DFT results

- clean AlAs(110), band of the Al-As stretch of AsH bonded to Al and C (mixed with the motion of the slab's own bonds; one mode per cell) at the reacting site after the step AsH2C(CH3)3(g) → AsHC(CH3)3* + H* (at two bonded surface atoms (bare Al and bare As)), 1.4 nm² cell: rev-vdW-DF2 (remark: the product may have lower forms) harmonic normal-mode frequency 348 cm⁻¹
- NiCl2(10-14), reaction Ni* + 2 Cl* + iPrOH(g) → Ni vacancy + NiCl(OiPr)(g) + HCl(g) at a top Ni atom (originally bonded to 5 Cl), 1.44 nm² cell: r²SCAN+rVV10 (remark: this method missed its lab check on which materials etch) ΔE<sub>overall</sub> per atom removed 3.99 eV
- Al<sub>2</sub>O<sub>3</sub> in the amorphous state, reaction Al-O + HF → Al-F + H-O of one molecule with one Al-O bond, breaking one 1.85 Å bond, chosen for its low saddle-point energy, between an attacked Al with 5 O ligands and a leaving O linking 3 Al at 92° and 145° to the bond: PBE0-D3(BJ) on r²SCAN+rVV10 geometries (remark: barely checked against measurements; a learned potential made the glass; probably about 0.2 eV too low, to judge by coupled cluster on molecules; the search is unsure in glasses with a metal; the attacked bond doesn't fully break) reaction barrier measured from the free molecule and the empty glass -0.34 eV, activation energy E<sub>a</sub> from the lowest-energy pre-reaction state at the bond 0.06 eV
- the reaction SiH3CH2CHCH2* → CH2CHCH2* + SiH3* on Ni-terminated δ-Ni2Si(100) (axes b < a < c): optB88-vdW//rev-vdW-DF2 (remark: the same calculation in rev-vdW-DF2 missed its lab check; the barrier may be too low, as DFT didn't follow the whole path; it probably has a faster way to split) intrinsic activation energy of the surface step, from the adsorbed reactant 1.29 eV, transition-state level on the energy profile, with the gas-phase reactant as zero -1.32 eV
- polar orthorhombic (Pca21) ZrO2 with Y on 6.25% of the cation sites and Ta on 6.25% of the cation sites, stress-free, one quasi-random Zr28Y2Ta2O64 cell, single domain, axis 1 the long one and 3 along the polarization as counted from fluorite: HSE06 (remark: not checked against measurements) stiffness matrix element C11 337 GPa, stiffness matrix element C22 396 GPa, stiffness matrix element C33 388 GPa, stiffness matrix element C23 129 GPa, stiffness matrix element C13 98 GPa, stiffness matrix element C12 129 GPa
- gas-phase reaction Ta(NtBu)(NMe2)3 + SiH4 → Ta(NtBu)H(NMe2)2 + SiH3(NMe2): ωB97M(2)//PBE0-D3(BJ) (remark: not checked against measurements) ΔH<sub>rxn</sub> at 298 K 50.5 kJ/mol
- amorphous Si<sub>3</sub>N<sub>4</sub> surface with 4.3 NH<sub>2</sub> nm⁻² and 4.3 NH nm⁻², tetraisopropoxohafnium adsorbed, 2.33 nm² supercell, gas pressure 10 Pa: transition-state theory on ωB97M-V//r²SCAN+rVV10 (remark: not checked against measurements; one patch of a glass that a learned potential made; the slab has a lower form) base-10 logarithm of the equilibrium fractional coverage of the intact adsorbate at 250 °C, without reactions 0.0
- hydroxylated wurtzite ZnO(10-10), with 3.0 terminal OH, 3.0 bridging OH and 3.0 H2O per nm², reaction O-H* + SiMe3(NMe2) → O-SiMe3* + HNMe2 (first ligand exchange), 1.34 nm² simulation cell: HSE06-D3(BJ)//r²SCAN+rVV10 (remark: not checked against measurements) reactant adsorption energy (negative if bound) -0.76 eV, reaction energy from separated reactants to separated products -0.56 eV, reaction energy ΔE, separated reactants → separated products, at the most favorable site found -0.95 eV, reaction energy ΔE, separated reactants → adsorbed products (before desorption) -0.89 eV, E<sub>des</sub> of the gaseous product 0.32 eV
- Si2N2O (space group Cmc21), C on N's site next to interstitial H, charge -1, spin 1/2, about C1 symmetry, nucleus: Si with 1 O at 1.64 Å, 3 N at 1.74 to 1.84 Å and 1 H at 1.80 Å, 1.8 Å from the atom with the most spin: r²SCAN on HSE06 geometries (remark: this charge is never the stable one; the isotropic part lacks core polarization) ²⁹Si isotropic hyperfine coupling constant -72.9 MHz, anisotropic ²⁹Si hyperfine constant b (A∥ = a + 2b) -13.1 MHz
- AlOF (amorphous), ligand transfer F* + Hacac → acac* + HF, which hands acac to a top Al atom (originally bonded to 4 F and 2 O), in-plane supercell area: 1.39 nm2: ωB97M-V//r²SCAN+rVV10 (remark: not checked against measurements; one site of one small amorphous model; other bonds change too; the starting site has a lower form) reaction energy before product desorption, relative to the separated reactants 0.49 eV
- clean In<sub>2</sub>O<sub>3</sub>(111) surface of the bixbyite phase, reaction In* + 3 HCl(g) + THF(g) → In vacancy holding 3 H + InCl3(THF)(g) at a top In atom (originally bonded to 5 O), in-plane supercell area: 1.78 nm2: RPBE//r²SCAN+rVV10 (remark: not checked against measurements; the last uptake includes an O atom's return to its site) ΔE<sub>overall</sub> per atom removed -2.12 eV
- MoP (molybdenum monophosphide) (space group No. 187), isolated [2-1-10] nanowire with a diameter of 0.58 nm, made, 6-atom Mo<sub>3</sub>P<sub>3</sub> repeat unit: r²SCAN (remark: this method missed its lab check on elements' work functions; magnetic here, unlike the bulk, perhaps spuriously) workfunction ϕ 4.27 eV
- TiN (titanium(III) nitride) (space group No. 225), Au impurity, chemical-potential range limited by precipitation of the pure elements or by vacancies forming spontaneously, without other compounds as competing phases: r²SCAN (remark: this method missed its lab check) Ti-rich equilibrium activation enthalpy of diffusion via V_N, with its most stable site as the zero of energy 3.47 eV, activation energy for N-vacancy-mediated diffusion at equilibrium under N-rich conditions, referenced to the most stable site 7.99 eV
- single Cu adatom at an A-type step on Cu(111) with 50% Ru in the edge row, at every other site: transition-state theory on PBEsol (remark: the same calculation in r2SCAN+rVV10 missed its lab check on barriers; the added element's arrangement is assumed) hopping rate per path for step descent at 25 °C 360000 s⁻¹, hopping rate per path for step descent at 100 °C 8.3e+06 s⁻¹, hopping rate per path for step descent at 250 °C 2.9e+08 s⁻¹, hopping rate per path for step descent at 400 °C 2.1e+09 s⁻¹
- Ta in place of one Co atom 3.0 Å below the Co/Si-terminated CoSi(100) surface: RPBE on rescaled rev-vdW-DF2 geometries (remark: the same calculation in rev-vdW-DF2 missed its lab check on pure metals) seg. energy (ref. like site at depth 4.3 Å, negative favors this site) -0.50 eV
- amorphous InGaZnO4 of low density (5.24 g/cm³), O atom (bonded to 1 In, 1 Ga and 2 Zn; 2.83 Å from the defect) at interstitial H (charge -1; as a hydroxyl; nearest metals Ga at 2.5 Å, In at 2.6 Å, In at 2.8 Å, In at 2.8 Å and In at 3.1 Å): r²SCAN (remark: not checked against measurements; a learned potential made the glass; metals trap two of the electrons, and in HSE06 such forms are almost never as stable as charge +1; without the cell's charged background, about 0.2 eV higher per unit of positive charge; with the core hole its sign may differ) initial-state O 1s core-level binding energy shift relative to the O average in the defect-free film -0.09 eV, defect-induced initial-state shift in the O 1s binding energy of the same atom -0.31 eV